crystal, space group, system, method, remark, result
CuInSnTe3Se, P1, -, PET-OMAD-S (machine-learned potential), -, volume 30.0 Å³/atom
Ag2GaZn, Cmmm, -, PBEsol+SOC, -, density of states within about 0.2 eV of the Fermi level 0.275 states/eV per atom; mean Fermi velocity 10.09 10⁵ m/s
F6PdSr, Fm-3m, "(001) in-plane biaxial strain of +3%, no out-of-plane cell relaxation", r2SCAN, without LO-TO splitting, top optical phonon 597 cm-1
Ag2GaLaS4, I-4, -, r2SCAN+D3(BJ)-ATM, -, hole mass (harmonic mean over directions) 1.661 m_e
CuRhScZr, F-43m, -, vdW-DF3-opt2, -, energy of formation -0.57 eV/atom
Ba2BrClO2Zn, Cm, -, r2SCAN, -, mean electron mass 0.44 m_e
Sn5S2SeTe2, C2/m, -, PBEsol, -, volume 27.0 Å³/atom
YNi3Zn2, P6/mmm, -, PBEsol, -, density of states within about 0.2 eV of the Fermi level 0.484 states/eV per atom; shear modulus (Hill average) 70.95 GPa; Young's modulus (Hill average) 181.8 GPa; elastic constant C11 220.8 GPa; elastic constant C12 84.48 GPa; elastic constant C13 92.64 GPa
La2TeS, R-3m, -, HSE06, -, density of states within about 0.2 eV of the Fermi level 0.237 states/eV per atom; mean Fermi velocity 4.330 10⁵ m/s
In2Te2Zn3, R-3m, -, AM05, doubtful: it includes the strain energy of another functional's geometry, energy of formation 0.05 eV/atom
CaNi3Sc2, P4/mmm, -, PET-OMat-S (machine-learned potential), -, volume 17.2 Å³/atom
MAX-phase CGaSc2, -, -, HSEsol, -, volume 16.9 Å³/atom
Au3Nb4, P6/mmm, -, HISS, -, volume 17.6 Å³/atom
Y3AlN, Pm-3m, +0.8% biaxial strain in the (111) plane, PBEsol, -, resistivity from phonons at 300 K (in the basal plane) 23.78 μΩ cm; resistivity from phonons at 300 K (along c) 23.51 μΩ cm; electron-phonon coupling constant λ 0.207; electrons' mean free path at 300 K 9.956 nm
Nb5Mo, P4/mmm, -, PBEsol, -, volume 17.1 Å³/atom
AgAsCsK, Ama2, -, r2SCAN, -, static permittivity 11.9
Al2Ir3Mn3Ta3Tl, Imm2, "(001) in-plane biaxial strain of -2.25%, no out-of-plane cell relaxation", r2SCAN, without LO-TO splitting, top optical phonon 355 cm-1
ordered Mg0.5Cd0.5PtIn, P-4m2, biaxially strained by +1% in the (001) plane, HSE06, -, calculated band gap 0.00 eV
Co3Ti2, I4/mmm, in the unit cell of Fe2Co3, PBEsol+DMFT, -, largest lasting moment of a d shell in the paramagnet 0.351 μB; largest instantaneous moment of a d shell 1.619 μB; mass enhancement of the quasiparticles 1.634
Ca2CdO3, P-3m1, -, r2SCAN, without LO-TO splitting, top optical phonon 506 cm-1
CaO6Sc2Zr, R-3, -, HSE06, doubtful: it includes the strain energy of another functional's geometry, energy of formation -3.53 eV/atom
AsBaHMg, P3m1, -, PBEsol, -, hole mass (harmonic mean over directions) 0.446 m_e; shear modulus (Hill average) 28.46 GPa; Young's modulus (Hill average) 69.21 GPa; elastic constant C11 104.2 GPa; elastic constant C12 40.57 GPa
AuCuGa2O4, P-6m2, -, WC, doubtful: the gap is so narrow that the bands may be inverted, mean electron mass 0.42 m_e
AgNaO, Cmme, -, PBEsol, -, lowest optical phonon at the zone centre (negative if imaginary) 89.67 cm⁻¹
Co4FeMn, P6/mmm, +1.2% uniaxial deformation along [0001], r2SCAN, doubtful, "density of states within about 0.2 eV of the Fermi level 0.879 states/eV per atom; spin polarisation near the Fermi level -49.64 %; largest spin moment on one atom 3.944 μB; energy relative to the unstrained cell 2.427 meV/atom; uniaxial stress, positive in tension 3.425 GPa"
Ba2SnZn3, Pmm2, -, vdW-DF-C09, doubtful: it includes the strain energy of another functional's geometry, energy of formation -0.32 eV/atom
AlNbO4, P2/c, biaxially strained by -1% in the (100) plane, PBEsol, -, calculated band gap 3.26 eV
Ni4PdPt3, I4/mmm, -, PBEsol, -, density of states within about 0.2 eV of the Fermi level 1.558 states/eV per atom; spin polarisation near the Fermi level -51.15 %; shear modulus (Hill average) 100.2 GPa; Young's modulus (Hill average) 264.1 GPa; elastic constant C11 394.5 GPa; elastic constant C12 150.8 GPa
AgGaHg2Te4, I-42m, biaxially strained by -2.4% in the (001) plane, r2SCAN, -, lowest optical phonon at the zone centre (negative if imaginary) 20.20 cm⁻¹
AgAlNiZr, P-3m1, -, PET-OMat-S (machine-learned potential), -, lowest optical phonon at the zone centre (negative if imaginary) 87.10 cm⁻¹
TiAg2, P4/nmm, -, PET-MAD-S 1.6 (machine-learned potential), -, lowest optical phonon at the zone centre (negative if imaginary) 69.19 cm⁻¹
ordered Sc3Al0.5Ga0.5Si2, C2/m, "(001) in-plane biaxial strain of +1.6%, no out-of-plane cell relaxation", PET-OMAD-S (machine-learned potential), -, "energy relative to the unstrained cell 6.651 meV/atom; mean in-plane stress, positive in tension 3.519 GPa"